First-principles data

At the r2SCAN with HSE06 band edges level, zinc replacing silicon in 3C-SiC (optimal growth conditions for forming the defect) (remark: further charges may be stable) shows a ΔEf(q = -1) with the Fermi energy at the VBM of 5.12 eV and a ΔEf(q = -2) with the Fermi energy at the VBM of 6.68 eV. At the DFT (r2SCAN) level, the (001) surface of wolframite-type MgMoO₄ (outermost layer O, subsurface O and MgMo, from the bulk band edges) shows a conduction band minimum below the vacuum level of 5.25 eV. At the r2SCAN with HSE06 band edges level, aluminum replacing titanium in Sr₂TiO₃F₂ [P4/nmm, No. 129] (remark: further charges may be stable) shows a number of unpaired electrons in the 0 charge state of 1 and a number of unpaired electrons in the -1 charge state of 0.00. According to r2SCAN+U, the (001) surface of RbVO(PO4) [P212121] (ending in O over 2 O, from the bulk band edges) has an ionization potential (IP) of 6.60 eV. At the DFT (r2SCAN) level, a configurationally random alloy of La₀.₂₅Sc₀.₇₅Pd₃ [Pm3̄m, No. 221] shows a formation energy of -0.85 eV/atom. According to DFT (r2SCAN), the (210) surface of Mg2Rh5GeB2 [P4/mbm] (ending in Rh2B2 over Rh and, on the other side, ending in Mg over Mg and Rh3Ge) has a surface energy γ̄ (mean of top and bottom surfaces) of 2.08 J m⁻² and an azimuthally averaged mean surface stress (tensile > 0) of 1.0 N/m. According to DFT (r2SCAN), the (112̄0) surface of AuRuF₆ [R3̄, No. 148] (outermost layer F, subsurface F, F and AuRu, from the bulk band edges) has a conduction band minimum below the vacuum level of 7.61 eV. At the r2SCAN with HSE06 band edges level, the calcium vacancy in monoclinic Sr₂CaWO₆ (optimal growth conditions for forming the defect) shows a defect formation energy at mid-gap of 1.34 eV. According to hybrid DFT (HSE06), the (011) surface of Na2Cr2O7 [P-1] (ending in half a plane of O over O, Cr, half a plane of O and Na2CrO3, from the bulk band edges) has an ionization potential (IP) of 8.98 eV. At the hybrid DFT (HSE06) level, Al on Y's site next to Si on Y's site in cubic Y2O3 [Ia-3] (remark: the host may rearrange around Al_Y–Si_Y(+3); shallow levels aren't counted) shows a highest stable charge state of 3 e. At the r2SCAN+U level, a configurationally random alloy of Mg₀.₆₂₅Ni₀.₃₇₅MoO₄ [P2/c, No. 13] shows a mean separation between nearest-neighbor nickel and oxygen atoms of 2.07 Å and a mean separation between nearest-neighbor magnesium and oxygen atoms of 2.09 Å. According to r2SCAN+rVV10 with HSE06 band edges, the tellurium vacancy in CdZn₄Te₄Se [Imm2, No. 44] (4d position, fractional coordinates 0, 0.1, 0.28) has a ZPL energy for hole capture by the +1 charge state of 1.10 eV, a dFC (hole capture, initial charge state +1) of 0.94 eV, a mean phonon energy ħω for hole capture at q = +1 of 9 meV, a lower bound on the Huang–Rhys factor S for hole capture in charge state +1 of 101.7 and a classical energy barrier for hole capture by multiphonon emission at charge +1 of 0.01 eV.